With GGA-PBE, we obtain for orthorhombic Ga₂S₂Se (Imm2, No. 44) (+2.4% biaxial strain in the (100) plane) a d_max from Ga to its first coordination shell of 2.386 Å and a (100) out-of-plane strain of -0.370 %.
With r²SCAN, we obtain for NiAs-type NiTe (P63/mmc) an E_form of -0.2 eV atom⁻¹. As measured, it has a formation enthalpy of -8.52 kcal/mol (NiAs type, 298 K).